Calculations on Sb-site C (C_Sb) in tetragonal Ga1 Ni2 Sb1 Ti2 [I-42d, No. 122] with HSE06 (remark: further charges may be stable) yield a (1+/1-) defect level above the top of the valence band of 0.15 eV and a (1+/1-) defect level below the bottom of the conduction band of 0.56 eV.

With HSE06, we obtain for a Cd monovacancy (V_Cd) in cubic Be1 Cd3 Te4 [P-43m, No. 215] (remark: further charges may be stable) a (2+/0) defect level above the top of the valence band of 0.19 eV.

With r2SCAN with HSE06 band edges, we obtain for Nb-site W (W_Nb) in monoclinic Ba2 La1 Nb1 O6 [C2/m, No. 12] (remark: further charges may be stable) a (1+/0) defect level above the top of the valence band of 3.73 eV and a (1+/0) defect level below the bottom of the conduction band of 0.85 eV.

With r2SCAN with HSE06 band edges, we obtain for Al-site Ta (Ta_Al) in alpha-alumina a (2+/1+) defect level above the top of the valence band of 4.58 eV, a (2+/1+) defect level below the bottom of the conduction band of 3.51 eV, a (1+/0) defect level above the top of the valence band of 5.63 eV and a (1+/0) defect level below the bottom of the conduction band of 2.46 eV.

With r2SCAN with HSE06 band edges, we obtain for interstitial Ga (Ga_i) in luzonite Ga3AlAs4 [P-43m, No. 215] (remark: further charges may be stable) a (3+/1+) defect level above the top of the valence band of 0.25 eV and a (3+/1+) defect level below the bottom of the conduction band of 1.41 eV.

Calculations on interstitial Sb (Sb_i) in hexagonal antiperovskite Ba3SbN with r2SCAN+rVV10 with HSE06 band edges yield a (2+/1+) defect level above the top of the valence band of 0.08 eV.

With r2SCAN with HSE06 band edges, we obtain for Ti-site Al (Al_Ti) in triclinic HfTiO4 (hafnium titanate) [P-1, No. 2] (remark: further charges may be stable) a (1+/1-) defect level above the top of the valence band of 1.07 eV and a (1+/1-) defect level below the bottom of the conduction band of 3.85 eV.

Calculations on a La-on-Cu antisite defect (La_Cu) in monoclinic Cu1 La1 Se2 [P2_1/c, No. 14] with DD-RSH-CAM yield a (2+/1+) defect level above the top of the valence band of 1.51 eV and a (2+/1+) defect level below the bottom of the conduction band of 0.40 eV.

Calculations on a Sb-on-Zn antisite defect (Sb_Zn) in chalcopyrite-type zinc tin antimonide with DD-RSH-CAM (remark: further charges may be stable) yield a (2+/1+) defect level above the top of the valence band of 0.09 eV, a (2+/1+) defect level below the bottom of the conduction band of 0.56 eV, a (1+/0) defect level above the top of the valence band of 0.65 eV and a (1+/0) defect level below the bottom of the conduction band of 0.00 eV.

Calculations on an O monovacancy (v_O) in monoclinic lanthanum vanadate (reduced coordinates (0.39, 0.22, 0.12), position 4e) with HSE06 (remark: further charges may be stable) yield a (1+/0) defect level above the top of the valence band of 3.49 eV and a (1+/0) defect level below the bottom of the conduction band of 1.66 eV.

Calculations on Ca-site vanadium in orthorhombic Ca3AsN (on the 4c site with fractional coordinates (0.01, 0.25, 0.04)) with r2SCAN with HSE06 band edges yield a (3+/2+) defect level above the top of the valence band of 0.14 eV.

Calculations on a Ba monovacancy (V_Ba) in monoclinic Ba2 Se4 Si1 [P2_1/m, No. 11] (reduced coordinates (0.3, 0.25, 0.58), position 2e) with HSE06 yield a (0/2-) defect level above the top of the valence band of 0.91 eV and a (0/2-) defect level below the bottom of the conduction band of 2.34 eV.